Simulation summary

When C14 ScOs$_{2}$ is calculated with RPBE (remark: not checked against measurements), the ρ₀λ product along a (constant mean free path approximation) is 17.6 ×10⁻¹⁶ Ω m², the (ρ₀λ)_c, constant mean free path is 6.09 ×10⁻¹⁶ Ω m² and the ρλ averaged over directions at constant λ is 10.8 ×10⁻¹⁶ Ω m². When A15 Nb$_{3}$Al (space group Pm$\bar{3}$n, cubic) (structure optimized with r2SCAN) is calculated with r2SCAN+SOC (remark: the lattice has imaginary phonons at 295 K in one or more functionals), the resistivity–mean free path product, constant-λ approximation is 8.06 ×10⁻¹⁶ Ω m². We ran PBEsol on V3PN (space group Cmcm) (remark: not checked against measurements) and found that its ρ₀λ product along a (constant mean free path approximation) is 8.98 ×10⁻¹⁶ Ω m², its ρλ along the b axis at constant λ is 16.3 ×10⁻¹⁶ Ω m², its (ρ₀λ)_c, constant mean free path is 8.48 ×10⁻¹⁶ Ω m² and its ρλ averaged over directions at constant λ is 10.3 ×10⁻¹⁶ Ω m². When CaCu5 (space group P6/mmm) is calculated with TASK (remark: not checked against measurements), the ρ₀λ product along a (constant mean free path approximation) is 13.4 ×10⁻¹⁶ Ω m², the (ρ₀λ)_c, constant mean free path is 6.54 ×10⁻¹⁶ Ω m² and the ρλ averaged over directions at constant λ is 9.94 ×10⁻¹⁶ Ω m². When LuB2C2 (space group P4/mbm) (r2SCAN structure) is calculated with r2SCAN+SOC, the ρ₀λ product along a (constant mean free path approximation) is 15.8 ×10⁻¹⁶ Ω m², the (ρ₀λ)_c, constant mean free path is 14.4 ×10⁻¹⁶ Ω m² and the resistivity-mean free path product ρλ in the constant-λ approximation (from the orientationally averaged conductivity) is 15.3 ×10⁻¹⁶ Ω m². When KNb$_{4}$O$_{6}$ (space group P4/mmm, tetragonal) (structure optimized with r2SCAN) is calculated with LAK, the ρ₀λ product along a (constant mean free path approximation) is 21.6 ×10⁻¹⁶ Ω m², the (ρ₀λ)_c, constant mean free path is 20.8 ×10⁻¹⁶ Ω m² and the resistivity-mean free path product ρλ in the constant-λ approximation (from the orientationally averaged conductivity) is 21.3 ×10⁻¹⁶ Ω m². When Pt5AgSi (space group P4/mmm) is calculated with HSE06 (remark: not checked against measurements), the ρ₀λ product along a (constant mean free path approximation) is 8.94 ×10⁻¹⁶ Ω m², the (ρ₀λ)_c, constant mean free path is 8.50 ×10⁻¹⁶ Ω m² and the ρλ averaged over directions at constant λ is 8.79 ×10⁻¹⁶ Ω m². When L10 TiGa (space group P4/mmm) (r2SCAN structure) is calculated with r2SCAN, the ρ₀λ product along a (constant mean free path approximation) is 8.87 ×10⁻¹⁶ Ω m², the (ρ₀λ)_c, constant mean free path is 12.6 ×10⁻¹⁶ Ω m² and the resistivity-mean free path product ρλ in the constant-λ approximation (from the orientationally averaged conductivity) is 9.84 ×10⁻¹⁶ Ω m². When tetragonal WSi$_{2}$ is calculated with TASK (remark: not checked against measurements), the ρ₀λ product along a (constant mean free path approximation) is 57.2 ×10⁻¹⁶ Ω m², the (ρ₀λ)_c, constant mean free path is 49.4 ×10⁻¹⁶ Ω m² and the ρλ averaged over directions at constant λ is 54.4 ×10⁻¹⁶ Ω m². When Heusler Ni$_{2}$CuSn (structure optimized with r2SCAN) is calculated with r2SCAN (remark: the lattice has imaginary phonons at 295 K in one or more functionals), the resistivity–mean free path product, constant-λ approximation is 7.10 ×10⁻¹⁶ Ω m². We ran HSE06 on SrAuCd (space group Pnma) (r2SCAN structure, axes b < a < c) and found that its ρ₀λ product along a (constant mean free path approximation) is 20.9 ×10⁻¹⁶ Ω m², its ρλ along the b axis at constant λ is 14.6 ×10⁻¹⁶ Ω m², its (ρ₀λ)_c, constant mean free path is 21.8 ×10⁻¹⁶ Ω m² and its resistivity-mean free path product ρλ in the constant-λ approximation (from the orientationally averaged conductivity) is 18.5 ×10⁻¹⁶ Ω m². When HfCoAs (space group Pnma) (r2SCAN structure, axes b < a < c) is calculated with LAK (remark: its Fermi surface is small, so slight doping could change this greatly), the ρ₀λ product along a (constant mean free path approximation) is 268 ×10⁻¹⁶ Ω m², the ρλ along the b axis at constant λ is 126 ×10⁻¹⁶ Ω m², the (ρ₀λ)_c, constant mean free path is 208 ×10⁻¹⁶ Ω m² and the resistivity-mean free path product ρλ in the constant-λ approximation (from the orientationally averaged conductivity) is 182 ×10⁻¹⁶ Ω m². When Y$_{5}$Ir$_{2}$ (space group C2/c, monoclinic) (r2SCAN-optimized geometry with lattice parameters b < c < a) is calculated with HSE06, the resistivity-mean free path product ρλ in the constant-λ approximation (from the orientationally averaged conductivity) is 37.9 ×10⁻¹⁶ Ω m². When Laves phase CsBi$_{2}$ (structure optimized with r2SCAN) is calculated with LAK (remark: without dispersion, so weakly bound layers or chains may lie too far apart), the resistivity–mean free path product, constant-λ approximation is 15.2 ×10⁻¹⁶ Ω m². When Lu$_{4}$B$_{3}$C$_{4}$ (space group P$\bar{1}$, triclinic) (relaxed using the r2SCAN functional, a the shortest axis and c the longest) is calculated with PBEsol, the resistivity-mean free path product ρλ in the constant-λ approximation (from the orientationally averaged conductivity) is 23.7 ×10⁻¹⁶ Ω m². When Zr$_{2}$Si (space group I4/mcm, tetragonal) (structure optimized with r2SCAN) is calculated with r2SCAN+SOC, the ρ₀λ product along a (constant mean free path approximation) is 28.5 ×10⁻¹⁶ Ω m², the (ρ₀λ)_c, constant mean free path is 11.7 ×10⁻¹⁶ Ω m² and the resistivity-mean free path product ρλ in the constant-λ approximation (from the orientationally averaged conductivity) is 19.3 ×10⁻¹⁶ Ω m².